Task: estimate the r2SCAN+rVV10 shifted to the HSE06 gap result for triclinic (C6H8N2)(C6I2F4) (P-1).
Answer: E_onset (direct absorption, α = 1/μm) 4.04 eV, calculated energy difference ΔE (absorption onset minus band gap) 0.14 eV, E_onset (direct absorption, α = 10/μm) 4.59 eV, α at 589 nm (direct transitions only) 0.00 per μm and photovoltaic efficiency limit of a 0.5 μm film from direct optical transitions 0.0 %

Q: What does r2SCAN+rVV10 shifted to the HSE06 gap give for U2O3Br4 (C2/m)?
A: The E_onset (direct absorption, α = 1/μm) is 3.56 eV, the calculated energy difference ΔE (absorption onset minus band gap) is 0.78 eV, the E_onset (direct absorption, α = 10/μm) is 4.06 eV, the α at 589 nm (direct transitions only) is 0.00 per μm and the photovoltaic efficiency limit of a 0.5 μm film from direct optical transitions is 1.8 %.

Task: estimate the r2SCAN+U+rVV10 shifted to the HSE06 gap result for monoclinic CuMn2Br5 (Cm).
Answer: E_onset (direct absorption, α = 1/μm) 3.98 eV, calculated energy difference ΔE (absorption onset minus band gap) 0.44 eV, E_onset (direct absorption, α = 10/μm) 4.14 eV, α at 589 nm (direct transitions only) 0.00 per μm and photovoltaic efficiency limit of a 0.5 μm film from direct optical transitions 0.1 %

Task: estimate the r2SCAN+rVV10 shifted to the HSE06 gap result for triclinic C2H8CdN4O8Re2S2 (P-1).
Answer: E_onset (direct absorption, α = 1/μm) 4.21 eV, calculated energy difference ΔE (absorption onset minus band gap) 0.18 eV, E_onset (direct absorption, α = 10/μm) 5.01 eV, α at 589 nm (direct transitions only) 0.00 per μm and photovoltaic efficiency limit of a 0.5 μm film from direct optical transitions 0.0 %

Task: estimate the r2SCAN shifted to the HSE06 gap result for RaSr4Ti5O15 (P4/mmm).
Answer: E_onset (direct absorption, α = 1/μm) 3.51 eV, calculated energy difference ΔE (absorption onset minus band gap) 0.23 eV, E_onset (direct absorption, α = 10/μm) 3.95 eV, α at 589 nm (direct transitions only) 0.00 per μm and photovoltaic efficiency limit of a 0.5 μm film from direct optical transitions 1.1 %

Q: What does r2SCAN shifted to the HSE06 gap give for monoclinic CsBiSiO4 (P21/m)?
A: The E_onset (direct absorption, α = 1/μm) is 4.90 eV, the calculated energy difference ΔE (absorption onset minus band gap) is 0.05 eV, the E_onset (direct absorption, α = 10/μm) is 5.63 eV, the α at 589 nm (direct transitions only) is 0.00 per μm and the photovoltaic efficiency limit of a 0.5 μm film from direct optical transitions is 0.0 %.

Q: What does r2SCAN shifted to the HSE06 gap give for rhombohedral LaAl(BO3)2 (R-3)?
A: The E_onset (direct absorption, α = 1/μm) is 7.17 eV, the calculated energy difference ΔE (absorption onset minus band gap) is 0.08 eV, the E_onset (direct absorption, α = 10/μm) is 7.41 eV, the α at 589 nm (direct transitions only) is 0.00 per μm and the photovoltaic efficiency limit of a 0.5 μm film from direct optical transitions is 0.0 %.

Q: What does r2SCAN+rVV10 shifted to the HSE06 gap give for monoclinic C14H14N6O (Cc)?
A: The E_onset (direct absorption, α = 1/μm) is 5.84 eV, the calculated energy difference ΔE (absorption onset minus band gap) is 0.07 eV, the E_onset (direct absorption, α = 10/μm) is 5.96 eV, the α at 589 nm (direct transitions only) is 0.00 per μm and the photovoltaic efficiency limit of a 0.5 μm film from direct optical transitions is 0.0 %.